Simulation summary

According to HSE06 with spin–orbit coupling, n-type carriers in Y₂TeS₂ in Immm has a maximum power factor divided by relaxation time at 300 K with a Seebeck coefficient magnitude of at least 100 μV/K of 12 ×10¹⁰ W/(m K² s). According to r2SCAN with spin–orbit coupling, n-type carriers in diopside-type CaMgGe₂O₆ has a maximum power factor divided by relaxation time at 300 K of 2.6 ×10¹⁰ W/(m K² s), a maximum power factor divided by relaxation time at 600 K of 7.3 ×10¹⁰ W/(m K² s) and a maximum power factor divided by relaxation time at 900 K of 13 ×10¹⁰ W/(m K² s).